Calculated properties

[hybrid DFT (HSE06)] MgZrO3 in R3c (remark: with a line 87% as strong at 222 cm⁻¹): position of the strongest Raman peak (HSE06) = 569 cm⁻¹